Relaxed structures from a DFT study of Y on Ga's site in GaAlSb2 (P-4m2)

They can include metastable forms and reference structures, such as a clean host or a free molecule. Learned potentials proposed many of the starting structures, and made any amorphous part.

A periodic cell (Al12Ga11Sb24Y, charge +2), relaxed in HSE06 with forces of up to 0.16 eV/Å left:
48
Lattice="-4.3383 -8.6766 -6.1288 4.3383 -8.6766 6.1288 -8.6766 4.3383 6.1288" pbc="T T T"
Al -6.411 -6.547 -3.102
Sb -2.191 -8.622 -1.551
Sb -6.437 -4.341 -1.551
Sb -2.189 -13.016 -1.546
Sb -6.524 -8.655 -1.489
Sb -2.181 -4.244 -1.531
Ga -4.334 -12.968 -0.015
Ga -4.334 -8.633 -0.008
Ga -8.572 -4.316 0.001
Ga -4.331 -4.284 0.03
Ga -8.663 -8.617 0.067
Ga -0.039 -4.446 0.136
Sb 0.039 -15.335 1.426
Sb -0.095 -10.909 1.433
Sb -4.324 -10.798 1.497
Sb -4.354 -6.469 1.526
Sb -0.039 -6.617 1.579
Sb -8.659 -6.445 1.568
Sb -8.644 -2.133 1.555
Sb -4.351 -2.124 1.575
Sb -0.049 -2.182 1.733
Al 1.988 -10.734 2.98
Al 2.151 -6.494 3.045
Al -10.856 -2.135 3.006
Al -6.45 -10.79 3.056
Al -2.192 -10.839 3.062
Al -10.815 -6.482 3.095
Al -2.224 -6.496 3.09
Al -6.49 -6.441 3.091
Al -6.514 -2.097 3.109
Al -2.241 -2.192 3.173
Sb -2.215 -8.668 4.622
Sb -6.494 -8.625 4.616
Sb -6.475 -4.281 4.644
Sb -6.428 -12.864 4.692
Sb 2.106 -8.586 4.65
Sb -2.209 -4.375 4.679
Sb -6.512 0.107 4.661
Y -8.641 2.627 4.966
Ga -8.687 -8.809 6.052
Ga -0.059 -8.692 6.11
Ga -8.695 -4.363 6.053
Ga -4.354 -8.651 6.171
Ga -4.345 -4.291 6.219
Sb 0.108 -6.489 7.597
Sb -4.324 -2.116 7.712
Sb -4.328 -6.479 7.763
Al -1.966 -6.374 9.147

A periodic cell (Al12Ga11Sb24Y, charge -2), relaxed in HSE06:
48
Lattice="-4.3383 -8.6766 -6.1288 4.3383 -8.6766 6.1288 -8.6766 4.3383 6.1288" pbc="T T T"
Al -2.319 -6.461 -3.187
Al -6.324 -6.51 -3.12
Al -2.254 -10.77 -3.034
Sb -2.116 -12.974 -1.564
Sb -2.182 -4.33 -1.619
Sb -6.534 -8.626 -1.48
Sb -2.179 -8.571 -1.545
Sb -6.473 -4.347 -1.547
Ga -4.288 -12.971 -0.045
Ga -4.335 -8.643 0.006
Ga -0.034 -8.583 -0.047
Ga -8.665 -4.33 -0.045
Ga -4.294 -4.3 -0.015
Ga -0.008 -13.098 0.119
Ga -8.677 -8.609 0.056
Ga 0.009 -4.285 0.435
Sb 0.004 -15.464 1.274
Sb -0.122 -10.784 1.404
Sb -4.355 -10.816 1.527
Sb -4.353 -6.473 1.539
Sb -8.708 -2.181 1.547
Sb -8.722 -6.446 1.578
Sb -4.305 -2.164 1.559
Sb -0.01 -6.598 1.654
Sb -0.042 -1.433 1.733
Al 1.935 -10.788 3.006
Al -6.505 -2.141 3.045
Al -6.499 -10.851 3.1
Al -2.193 -10.82 3.085
Al -6.524 -6.494 3.091
Al -2.218 -6.523 3.127
Al 2.177 -6.543 3.144
Al -2.122 -2.124 3.125
Sb -6.439 0.032 4.544
Sb -6.539 -13.002 4.641
Sb -6.528 -8.657 4.633
Sb -6.495 -4.3 4.621
Sb -2.18 -4.327 4.616
Sb -2.198 -8.676 4.664
Sb 2.238 -8.686 4.66
Y -8.653 2.224 4.964
Ga 0.039 -8.706 6.107
Ga -4.368 -8.663 6.199
Ga -4.329 -4.323 6.191
Sb 0.159 -6.49 7.568
Sb -4.35 -2.137 7.694
Sb -4.338 -6.482 7.757
Al -1.923 -6.441 9.113

A periodic cell (Al12Ga11Sb24Y, charge -1, net moment 1 μB), relaxed in HSE06:
48
Lattice="-4.3383 -8.6766 -6.1288 4.3383 -8.6766 6.1288 -8.6766 4.3383 6.1288" pbc="T T T"
Al -2.293 -6.432 -3.152
Al -6.329 -6.475 -3.111
Al -2.176 -10.791 -3.005
Sb -2.217 -4.282 -1.576
Sb -2.139 -12.983 -1.528
Sb -6.509 -8.616 -1.507
Sb -2.182 -8.572 -1.549
Sb -6.487 -4.328 -1.528
Ga -4.312 -12.972 -0.017
Ga -4.33 -8.644 0.008
Ga -8.662 -4.31 -0.016
Ga -4.337 -4.289 0.025
Ga -0.019 -13.146 0.09
Ga -8.65 -8.608 0.052
Ga -0.034 -4.347 0.294
Sb 0.021 -15.456 1.33
Sb -0.122 -10.841 1.413
Sb -4.347 -10.811 1.529
Sb -4.35 -6.477 1.543
Sb -0.015 -6.583 1.614
Sb -8.684 -6.446 1.571
Sb -8.7 -2.155 1.561
Sb -4.325 -2.138 1.57
Sb -0.008 -1.864 1.69
Al 1.946 -10.756 2.989
Al -6.489 -10.831 3.097
Al -2.194 -10.817 3.092
Al -6.507 -6.483 3.106
Al -2.212 -6.494 3.117
Al 2.17 -6.5 3.109
Al -6.517 -2.117 3.078
Al -2.16 -2.145 3.141
Sb -6.514 -12.972 4.646
Sb -6.533 -8.653 4.642
Sb -2.198 -8.657 4.644
Sb 2.21 -8.64 4.629
Sb -6.489 -4.291 4.627
Sb -2.189 -4.325 4.641
Sb -6.46 0.065 4.597
Y -8.658 2.32 4.885
Ga 0.024 -8.701 6.09
Ga -8.705 -4.296 6.082
Ga -4.364 -8.662 6.185
Ga -4.337 -4.309 6.199
Sb 0.162 -6.503 7.572
Sb -4.335 -6.481 7.736
Sb -4.338 -2.122 7.692
Al -1.924 -6.408 9.11

A periodic cell (Al12Ga11Sb24Y, charge +1, net moment 1 μB), relaxed in DD-RSH-CAM:
48
Lattice="-4.3383 -8.6766 -6.1288 4.3383 -8.6766 6.1288 -8.6766 4.3383 6.1288" pbc="T T T"
Al -6.39 -6.524 -3.099
Al -2.203 -6.45 -3.113
Al -2.147 -10.815 -3.029
Sb -2.192 -8.609 -1.562
Sb -6.447 -4.339 -1.555
Sb -2.177 -13 -1.543
Sb -6.52 -8.648 -1.513
Sb -2.17 -4.245 -1.526
Ga -4.333 -12.968 -0.008
Ga -4.336 -8.637 -0.003
Ga -8.589 -4.313 0.006
Ga -4.333 -4.287 0.04
Ga -8.661 -8.613 0.054
Ga -0.027 -4.442 0.184
Sb 0.042 -15.389 1.417
Sb -0.103 -10.92 1.441
Sb -4.332 -10.801 1.512
Sb -4.345 -6.477 1.536
Sb -0.034 -6.633 1.587
Sb -8.664 -6.449 1.571
Sb -8.662 -2.141 1.565
Sb -4.347 -2.126 1.579
Sb -0.039 -2.147 1.707
Al 1.981 -10.727 2.989
Al -6.465 -10.773 3.061
Al -2.197 -10.834 3.076
Al -2.216 -6.495 3.102
Al 2.154 -6.475 3.055
Al -6.492 -6.444 3.093
Al -6.519 -2.095 3.104
Al -2.224 -2.186 3.165
Sb -2.212 -8.667 4.615
Sb -6.503 -8.618 4.618
Sb 2.129 -8.576 4.636
Sb -6.486 -4.278 4.627
Sb -6.513 0.104 4.641
Sb -6.437 -12.87 4.66
Sb -2.206 -4.36 4.663
Y -8.642 2.572 4.931
Ga -8.689 -8.832 6.102
Ga -0.043 -8.692 6.112
Ga -8.702 -4.379 6.067
Ga -4.355 -8.659 6.178
Ga -4.352 -4.297 6.213
Sb 0.128 -6.495 7.596
Sb -4.335 -6.48 7.75
Sb -4.33 -2.114 7.702
Al -1.96 -6.367 9.134

A periodic cell (Al12Ga11Sb24Y), relaxed in DD-RSH-CAM:
48
Lattice="-4.3383 -8.6766 -6.1288 4.3383 -8.6766 6.1288 -8.6766 4.3383 6.1288" pbc="T T T"
Y -4.337 -8.652 -6.064
Al -6.549 -6.466 -3.009
Sb -2.142 -8.658 -1.577
Sb -2.176 -13.06 -1.532
Sb -6.489 -8.678 -1.547
Sb -6.489 -4.309 -1.495
Sb -2.144 -4.283 -1.496
Ga -8.657 -8.688 -0.003
Ga -4.299 -8.656 -0.036
Ga -8.637 -4.321 0.033
Ga -4.314 -4.339 0.022
Sb -4.311 -10.821 1.482
Sb -0.031 -10.834 1.482
Sb -8.677 -6.518 1.53
Sb -4.337 -6.516 1.533
Sb -0.028 -6.518 1.489
Sb -4.335 -2.163 1.536
Sb -8.679 -2.146 1.545
Sb 0.011 -14.93 1.726
Sb 0.003 -2.387 1.709
Al 2.121 -10.885 3.001
Al -6.466 -10.824 3.004
Al 2.127 -6.495 3.005
Al -2.173 -10.856 3.052
Al -10.805 -6.546 3.115
Al -6.509 -6.511 3.057
Al -2.172 -6.508 3.059
Al -6.502 -2.167 3.061
Al -2.208 -2.215 3.124
Al -10.797 -2.096 3.124
Sb -6.323 -13.017 4.446
Sb 1.995 -8.696 4.435
Sb -6.518 -8.687 4.568
Sb -2.217 -8.687 4.564
Sb -2.212 -4.376 4.628
Sb -6.51 -4.341 4.576
Sb -6.481 0.003 4.578
Ga -4.363 -8.676 6.116
Ga -0.056 -8.698 6.092
Ga -8.691 -8.645 6.094
Ga -8.676 -4.333 6.11
Ga -0.012 -4.342 6.124
Ga -8.647 -0.024 6.11
Ga -4.37 -4.364 6.156
Sb 0.024 -6.537 7.621
Sb -4.349 -6.533 7.674
Sb -4.341 -2.179 7.663
Al -2.131 -6.538 9.14

A periodic cell (Al12Ga11Sb24Y, charge +2), relaxed in DD-RSH-CAM:
48
Lattice="-4.3383 -8.6766 -6.1288 4.3383 -8.6766 6.1288 -8.6766 4.3383 6.1288" pbc="T T T"
Al -6.401 -6.551 -3.108
Sb -2.188 -13.011 -1.55
Sb -2.19 -8.615 -1.556
Sb -6.434 -4.344 -1.565
Sb -6.529 -8.655 -1.496
Sb -2.185 -4.248 -1.537
Ga -4.332 -12.969 -0.013
Ga -4.336 -8.634 -0.01
Ga -8.564 -4.316 0.003
Ga -4.333 -4.285 0.033
Ga -8.666 -8.615 0.068
Ga -0.04 -4.448 0.139
Sb 0.038 -15.377 1.41
Sb -0.09 -10.919 1.439
Sb -4.323 -10.798 1.502
Sb -4.352 -6.473 1.531
Sb -0.041 -6.623 1.588
Sb -8.663 -6.443 1.578
Sb -8.647 -2.136 1.566
Sb -4.352 -2.122 1.583
Sb -0.05 -2.168 1.74
Al 1.991 -10.73 2.987
Al 2.15 -6.485 3.042
Al -10.866 -2.135 2.999
Al -6.45 -10.776 3.052
Al -2.19 -10.841 3.057
Al -10.817 -6.477 3.099
Al -2.225 -6.498 3.089
Al -6.49 -6.438 3.087
Al -6.514 -2.095 3.11
Al -2.243 -2.193 3.176
Sb -2.218 -8.672 4.61
Sb -6.491 -8.616 4.612
Sb -6.477 -4.28 4.635
Sb -6.423 -12.848 4.688
Sb 2.105 -8.57 4.653
Sb -2.205 -4.378 4.673
Sb -6.512 0.108 4.657
Y -8.64 2.62 4.959
Ga -8.685 -8.826 6.057
Ga -0.066 -8.688 6.115
Ga -8.694 -4.368 6.054
Ga -4.352 -8.652 6.175
Ga -4.346 -4.291 6.216
Sb 0.112 -6.487 7.61
Sb -4.324 -2.116 7.717
Sb -4.329 -6.477 7.767
Al -1.969 -6.371 9.152

A periodic cell (Al12Ga11Sb24Y, charge -2), relaxed in DD-RSH-CAM:
48
Lattice="-4.3383 -8.6766 -6.1288 4.3383 -8.6766 6.1288 -8.6766 4.3383 6.1288" pbc="T T T"
Al -2.325 -6.46 -3.195
Al -6.315 -6.512 -3.125
Al -2.26 -10.77 -3.04
Sb -2.112 -12.97 -1.57
Sb -2.185 -8.57 -1.556
Sb -6.47 -4.351 -1.555
Sb -2.169 -4.337 -1.62
Sb -6.535 -8.627 -1.49
Ga -4.287 -12.971 -0.045
Ga -4.337 -8.644 0.007
Ga -8.668 -4.329 -0.049
Ga -4.289 -4.301 -0.013
Ga -0.003 -13.103 0.124
Ga -8.68 -8.609 0.057
Ga 0.01 -4.28 0.442
Sb 0.004 -15.488 1.26
Sb -0.121 -10.783 1.413
Sb -4.357 -10.817 1.535
Sb -4.356 -6.474 1.546
Sb -8.725 -6.444 1.583
Sb -8.709 -2.183 1.553
Sb -4.306 -2.164 1.569
Sb -0.01 -6.598 1.662
Sb -0.044 -1.435 1.71
Al 1.938 -10.783 3.015
Al -6.509 -2.142 3.048
Al -6.502 -10.85 3.103
Al -2.194 -10.821 3.087
Al -6.527 -6.496 3.091
Al -2.221 -6.525 3.128
Al 2.179 -6.54 3.148
Al -2.118 -2.126 3.12
Sb -6.451 0.029 4.547
Sb -6.527 -8.657 4.629
Sb -6.493 -4.302 4.614
Sb -2.179 -4.327 4.606
Sb -6.561 -12.992 4.653
Sb -2.195 -8.676 4.66
Sb 2.258 -8.675 4.673
Y -8.653 2.223 4.938
Ga 0.044 -8.704 6.111
Ga -8.712 -4.243 6.076
Ga -4.366 -8.661 6.204
Ga -4.326 -4.322 6.189
Sb 0.16 -6.488 7.58
Sb -4.351 -2.136 7.7
Sb -4.338 -6.478 7.764
Al -1.926 -6.435 9.121

A periodic cell (Al12Ga11Sb24Y, charge -1, net moment 1 μB), relaxed in DD-RSH-CAM with forces of up to 0.14 eV/Å left:
48
Lattice="-4.3383 -8.6766 -6.1288 4.3383 -8.6766 6.1288 -8.6766 4.3383 6.1288" pbc="T T T"
Al -2.304 -6.43 -3.16
Al -6.316 -6.476 -3.118
Al -2.187 -10.79 -3.013
Sb -2.184 -8.569 -1.562
Sb -2.206 -4.281 -1.58
Sb -2.136 -12.979 -1.533
Sb -6.511 -8.615 -1.516
Sb -6.487 -4.332 -1.533
Ga -4.312 -12.973 -0.016
Ga -4.33 -8.645 0.004
Ga -8.669 -4.308 -0.018
Ga -4.332 -4.289 0.024
Ga -0.019 -13.164 0.098
Ga -8.654 -8.609 0.052
Ga -0.034 -4.345 0.304
Sb 0.022 -15.5 1.312
Sb -0.121 -10.848 1.417
Sb -4.35 -10.811 1.536
Sb -4.352 -6.478 1.548
Sb -0.014 -6.588 1.625
Sb -8.689 -6.444 1.577
Sb -8.705 -2.156 1.57
Sb -4.323 -2.137 1.578
Sb -0.008 -1.837 1.665
Al 1.949 -10.746 2.997
Al -6.491 -10.833 3.102
Al -2.195 -10.818 3.092
Al -6.51 -6.485 3.106
Al -2.214 -6.494 3.119
Al 2.173 -6.501 3.115
Al -6.519 -2.114 3.08
Al -2.15 -2.143 3.132
Sb -6.537 -8.654 4.639
Sb -2.197 -8.658 4.642
Sb 2.238 -8.632 4.644
Sb -6.487 -4.291 4.62
Sb -2.189 -4.322 4.633
Sb -6.47 0.071 4.595
Sb -6.539 -12.965 4.66
Y -8.657 2.324 4.874
Ga 0.033 -8.703 6.089
Ga -8.706 -4.298 6.079
Ga -4.366 -8.662 6.187
Ga -4.335 -4.31 6.2
Sb 0.167 -6.506 7.581
Sb -4.335 -6.481 7.744
Sb -4.338 -2.123 7.7
Al -1.925 -6.397 9.116
